Calculated properties

Q: What does LAK on r2SCAN geometries give for an O atom (bonded to 3 Ga; 2.32 Å from the defect) at an O vacancy (charge +2; the missing O was bonded to 4 Ga; nearest metals Ga at 2.0 Å, Ga at 2.1 Å, Ga at 2.5 Å, Ga at 2.7 Å and Ga at 3.1 Å) in Ga2O3 with an amorphous structure (remark: such values missed their lab check; a learned potential made the glass)?
A: The quadrupole coupling C_Q of ¹⁷O is 3.52 MHz.

Task: estimate the LAK on r2SCAN geometries result for an O atom (bonded to 2 Ga and 2 Zn at 1.86 to 2.45 Å) in gallium zinc oxide (amorphous, 1 Ga per 2 Zn) (defect-free, quenched sample 4) (remark: such values missed their lab check; a learned potential made the glass).
Answer: quadrupole coupling C_Q of ¹⁷O -3.45 MHz